- BaMg₂P₂(0001) with a tetragonal YSi₂(101) overlayer, fit 3: r2SCAN+rVV10 shortest distance across 2.70 Å, interface dipole -0.192 eV
- Fm-3m Pd(111) on R-3m Sr3V2O8(0001): r2SCAN+rVV10 shortest distance across 2.35 Å, interface dipole 2.97 eV